Crystal  Symmetry  Theory  ΔH<sub>f</sub> [eV per atom]
Be<sub>4</sub>Te<sub>3</sub>Se  I-42m, tetragonal  r2SCAN+rVV10  -0.56
KAuI3  P21/c  r2SCAN+rVV10  -0.73
ZrTaC<sub>2</sub>  R-3m, rhombohedral  DFT (LDA)  -0.86
Tl16Hg7OsTe16  P1  r2SCAN+rVV10  -0.18
Ag8HgZn15B8O32  I-4  r2SCANh  -1.61
Rb<sub>3</sub>Ca<sub>2</sub>F<sub>7</sub>  P4<sub>2</sub>/mnm, tetragonal  DFT (r2SCAN)  -3.58
SrAlGeH  P3m1  DFT (r2SCAN)  -0.61
InGaTe  P21/m  DFT (r2SCAN)  -0.21
CdZn<sub>4</sub>O<sub>5</sub>  Cmc2<sub>1</sub>, orthorhombic  HSE06+D3  -1.43
SnTeS  P21/c  r2SCAN+rVV10  -0.27
TmBi2O4I  P4/mmm  r2SCAN+D4  -2.17
Zr2VAl3  R-3m  DFT (r2SCAN)  -0.53